Calculations on bulk diffusion of Si in fcc Ir with DFT (PBEsol) (remark: the same calculation in r2SCAN missed its lab check) yield a total activation energy for diffusion of 3.60 eV.
Calculations on B diffusion along the Σ5 (001) twist grain boundary in bcc W with RPBE (remark: the same calculation in r2SCAN missed its lab check) yield an activation enthalpy of diffusion in the [310] direction, including any defect formation enthalpy of 2.01 eV, an activation enthalpy of diffusion in the [-130] direction, including any defect formation enthalpy of 1.99 eV, an activation energy in the easiest direction minus the bulk value of 0.43 eV and an effective boundary activation energy with segregation, Q_gb + E_seg, minus the bulk activation energy (lowest-Q direction) of -3.63 eV.
With DFT (PBEsol), we obtain for Ta GB diffusion, Σ5 (001) twist boundary in fcc Rh (remark: the same calculation in r2SCAN missed its lab check) an activation enthalpy of diffusion in the [310] direction, including any defect formation enthalpy of 2.06 eV and an activation enthalpy of diffusion in the [-130] direction, including any defect formation enthalpy of 2.06 eV.
Calculations on O diffusion along the coincidence interface of Rh(111) with TiN(001) (matched at 16:11 surface cells, rotated by 4.3°, TiN strained by 2.4% and -0.8%) with DFT (r2SCAN) (remark: this method missed its lab check; an idealized interface) yield an activation enthalpy of diffusion in the [-101] direction, including any defect formation enthalpy of 1.75 eV, an activation enthalpy of diffusion in the [1-21] direction, including any defect formation enthalpy of 1.75 eV, an activation energy in the easiest direction minus the bulk value of 0.22 eV and an effective boundary activation energy with segregation, Q_gb + E_seg, minus the bulk activation energy (lowest-Q direction) of -1.81 eV.
Calculations on W diffusion along the coincidence interface of Mo(001) with TiN(001) (8:9 surface unit cells, twist angle 45°, in-plane strain in TiN of -0.7% and -0.7%) with RPBE (remark: the same calculation in r2SCAN missed its lab check; an idealized interface) yield an activation enthalpy of diffusion in the [010] direction, including any defect formation enthalpy of 2.24 eV, an activation enthalpy of diffusion in the [-100] direction, including any defect formation enthalpy of 2.24 eV, an activation energy in the easiest direction minus the bulk value of -1.98 eV and an effective boundary activation energy with segregation, Q_gb + E_seg, minus the bulk activation energy (lowest-Q direction) of -1.83 eV.
With DFT (PBEsol), we obtain for Ta diffusion along the (10-12)[1-210] symmetric tilt grain boundary in hcp Ru (remark: the same calculation in r2SCAN missed its lab check) an activation enthalpy of diffusion in the [1-210] direction, including any defect formation enthalpy of 4.16 eV, an activation enthalpy of diffusion in the [10-1-1] direction, including any defect formation enthalpy of 4.72 eV, an activation energy in the easiest direction minus the bulk value of -1.20 eV and an effective boundary activation energy with segregation, Q_gb + E_seg, minus the bulk activation energy (lowest-Q direction) of -1.76 eV.
Calculations on Cl diffusion along the coincidence interface of Cu(111) with Ta-terminated trigonal Ta2N(0001) (13:9 surface unit cells, twist angle 13.9°, in-plane strain in Ta2N of -1.2% and -1.2%) with DFT (PBEsol) (remark: the same calculation in r2SCAN missed its lab check; an idealized interface) yield an activation enthalpy of diffusion in the [-101] direction, including any defect formation enthalpy of 1.86 eV, an activation enthalpy of diffusion in the [1-21] direction, including any defect formation enthalpy of 1.86 eV, an activation energy in the easiest direction minus the bulk value of 0.26 eV and an effective boundary activation energy with segregation, Q_gb + E_seg, minus the bulk activation energy (lowest-Q direction) of -0.59 eV.
Calculations on diffusion of Mn along the Σ3 (111) symmetric tilt grain boundary with a [1-10] tilt axis in bcc Mo with DFT (PBEsol) (remark: the same calculation in r2SCAN missed its lab check) yield an activation enthalpy of diffusion in the [1-10] direction, including any defect formation enthalpy of 2.47 eV, an activation enthalpy of diffusion in the [11-2] direction, including any defect formation enthalpy of 2.47 eV, an activation energy in the easiest direction minus the bulk value of -1.55 eV and an effective boundary activation energy with segregation, Q_gb + E_seg, minus the bulk activation energy (lowest-Q direction) of -2.68 eV.
Calculations on C diffusion along the coincidence interface of Rh(111) with N-terminated wurtzite AlN(000-1) (matched at 4:3 surface cells, rotated by 30°, AlN strained by -0.1% and -0.1%) with DFT (PBEsol) (remark: the same calculation in r2SCAN missed its lab check; an idealized interface) yield an activation enthalpy of diffusion in the [-101] direction, including any defect formation enthalpy of 1.40 eV, an activation enthalpy of diffusion in the [1-21] direction, including any defect formation enthalpy of 1.40 eV, an activation energy in the easiest direction minus the bulk value of -0.42 eV and an effective boundary activation energy with segregation, Q_gb + E_seg, minus the bulk activation energy (lowest-Q direction) of -0.69 eV.
With DFT (PBEsol), we obtain for Ta diffusion along the coincidence interface of Ru(0001) with Ti-terminated TiN(111) (16:13 surface unit cells, twist angle 13.9°, in-plane strain in TiN of 0.3% and 0.3%) (remark: the same calculation in r2SCAN missed its lab check; an idealized interface) an activation enthalpy of diffusion in the [2-1-10] direction, including any defect formation enthalpy of 4.55 eV, an activation enthalpy of diffusion in the [01-10] direction, including any defect formation enthalpy of 4.55 eV, an activation energy in the easiest direction minus the bulk value of -0.81 eV and an effective boundary activation energy with segregation, Q_gb + E_seg, minus the bulk activation energy (lowest-Q direction) of -1.00 eV.
With DFT (r2SCAN), we obtain for Cu diffusion along the Σ13 (510)[001] symmetric tilt grain boundary in fcc Al (remark: this method missed its lab check; may depend on the cell's width) an activation enthalpy of diffusion in the [1-50] direction, including any defect formation enthalpy of 1.69 eV, an activation energy in the easiest direction minus the bulk value of -0.90 eV and an effective boundary activation energy with segregation, Q_gb + E_seg, minus the bulk activation energy (lowest-Q direction) of -1.50 eV.
Calculations on N diffusion along the Σ5 (210)[001] symmetric tilt grain boundary in fcc Cu with DFT (PBEsol) (remark: the same calculation in r2SCAN missed its lab check) yield an activation enthalpy of diffusion in the [001] direction, including any defect formation enthalpy of 0.44 eV, an activation enthalpy of diffusion in the [1-20] direction, including any defect formation enthalpy of 0.67 eV, an activation energy in the easiest direction minus the bulk value of -0.64 eV and an effective boundary activation energy with segregation, Q_gb + E_seg, minus the bulk activation energy (lowest-Q direction) of -1.39 eV.
Calculations on O diffusion in bulk fcc Ag with DFT (PBEsol) (remark: the same calculation in r2SCAN missed its lab check) yield a total activation energy for diffusion of 0.47 eV.